rev-vdW-DF2 run on Q³ α-cristobalite SiO2(101) surface (4.9 SiOH nm⁻²), band of the bend of OH bonded to Si (mixed with the bend of CH bonded to two C and Ru; the 2nd highest in wavenumber of 3 such; one mode per cell) at the reacting site before the step O-Ru(C5H5)(CO)2* + H2O → O-Ru(OH)(CO)2* + CpH (earlier: RuCpEt(CO)2 binds at O-H and loses Et as C2H6), supercell cross-section 1.6 nm² (remark: not checked against measurements) finished: infrared intensity per cell for polarization perpendicular to the surface = 7.6 km/mol
r2SCAN+rVV10 run on β-Si3N4(0001) (NH2: 6.0 nm⁻², NH: 6.0 nm⁻²), band of the skeletal bend at Si bonded to C, N and two O (mixed with the Si-C stretch of C bonded to two C and Si; the highest in wavenumber of 3 such; one mode per cell) at the reacting site after the step N-H* + SiPh(OMe)3 → N-SiPh(OMe)2* + MeOH, supercell cross-section 1.5 nm² (remark: not checked against measurements; the product may have lower forms) finished: infrared intensity per cell for polarization perpendicular to the surface = 7.2 km/mol